Calculated properties

AlTaK2O6 [P4/mmm] (P4/mmm order with 33% unlike pairs) was studied in r²SCAN, where its relative energy E_rel (reference: Fm-3m ordering) equals 30.87 meV/atom.
Within revTPSS, Ba2TiSnO6 [P4/mmm] (P4/mmm order with 67% unlike pairs) (remark: doubtful: it includes the strain energy of another functional's geometry) is found to have a relative energy E_rel (reference: Fm-3m ordering) of 7.112 meV/atom.